According to DFT (r2SCAN), a (100)-oriented orthorhombic HgLiTe surface in Pnma (15.7 Å thick) (remark: doubtful: it includes the strain energy of another functional's geometry) has a surface formation energy of 0.18 J/m^2. According to DFT (r2SCAN), the (100) surface of orthorhombic PtSi in Pnma (5.6 Å film) has a surface formation energy of 1.60 J/m^2. At the Tersoff (force field) level, a (100) slab of orthorhombic disilicon carbide (Si2C) in Imm2 (6.5 Å thick) shows a surface formation energy of 1.65 J/m^2. At the DFT (LDA) level, a (0001)-oriented hexagonal germanium oxide surface (7.5 Å thick) shows a surface formation energy of 1.01 J/m^2. At the DFT (LDA) level, a (110) slab of cubic caesium hexafluorosilicate (Cs2SiF6) in Fm-3m (9.4 Å thick) (remark: doubtful: it includes the strain energy of another functional's geometry) shows a surface formation energy of 0.25 J/m^2. At the DFT (PBE) level, a (11-20)-oriented rhombohedral InAl2BSb4 surface in R3m (10.5 Å thick) (remark: doubtful: it includes the strain energy of another functional's geometry) shows a surface formation energy of 0.27 J/m^2. At the DFT (PBE) level, the (100) surface of RhCuAl4 in I422 (12.0 Å film) (remark: doubtful: it includes the strain energy of another functional's geometry) shows a surface formation energy of 1.55 J/m^2. At the PET-OMAD-S (machine-learned potential) level, the (110) surface of TiZrN2 in P4/mmm (11.0 Å film) shows a surface formation energy of 1.30 J/m^2. According to EAM (force field), a (001)-oriented monoclinic FeCo4 surface in C2/m (10.5 Å thick) has a surface formation energy of 2.21 J/m^2. According to DFT (r2SCAN), the (110) surface of Ba2YNbO6 in Fm-3m (11.9 Å film) has a surface formation energy of 1.39 J/m^2. According to DFT (PBEsol), a (10-10)-oriented hexagonal TiPdGe surface in P-62m (18.9 Å thick) has a surface formation energy of 1.83 J/m^2. According to DFT (PBE), a (010)-oriented orthorhombic TiPdSi2 surface in Pmc21 (14.3 Å thick) (remark: doubtful: it includes the strain energy of another functional's geometry) has a surface formation energy of 1.29 J/m^2.